LDA gives Pt4TaHf (Cmmm) (remark: doubtful: it includes the strain energy of another functional's geometry) a mixing energy relative to HfPt2 and TaPt2 in the I4/mmm structure of -18.28 meV per atom.